DFT results

HSE12 gives Ti4Ru2NiPtBi4 (I-4) (remark: doubtful: it includes the strain energy of another functional's geometry) an energy of mixing from Ti2RuNiBi2 and Ti2RuPtBi2 in the I-42d structure of 0.063 meV/atom.